formula, space group, system, functional, remark, result
cubic yttria, "Ia-3, #206", "Si_Y defect, Y site type: 6 × O at mean 2.28 Å, spin polarization 1 μB at q = 0 and 0 μB at q = -1, metastable minimum used for q = -1", HISS, one charge is never the lowest (negative U); a lower electronic state was found; the host also self-traps holes; such values missed their lab check, vertical emission energy for radiative hole capture at charge state -1 5.35 eV
rhombohedral LN, "R3c, #161", Ce_Li defect, HSE06, a less sure level; less sure for a partly filled d or f shell; the host's gap is unsure; not checked against measurements, trap depth E_c − E_t (2+/+) 0.69 eV
ZB gallium(III) arsenide, -, "Ag_Ga defect, ground-state structure at each charge state q", HSE06, -, "ΔE^f (q = -2, E_F = E_v, hydrostatic, ΔV/V_0 = -1.5%) 51 meV; ΔE^f (q = -2, E_F = E_v, hydrostatic, ΔV/V_0 = +1.5%) -52 meV; formation energy shift for q = -2 at E_F = E_V under -2% in-plane biaxial strain on (001), energetically preferred orientation -98 meV; formation energy shift for q = -2 at E_F = E_V under +2% in-plane biaxial strain on (001), energetically preferred orientation -368 meV; formation energy at -1% strain under [110] uniaxial stress relative to the unstrained crystal, charge state -2, energetically most favourable orientation, Fermi level at the valence band maximum -102 meV; formation energy at +1% strain under [110] uniaxial stress relative to the unstrained crystal, charge state -2, energetically most favourable orientation, Fermi level at the valence band maximum -89 meV"
wurtzite AlN, P63mc, "Ga on Al's site next to Ga on Al's site, charge 0, atom: Ga with 4 N at 1.94 to 1.95 Å, part of the defect", r2SCAN, -, ground-state q_Bader(Ga) 1.60 e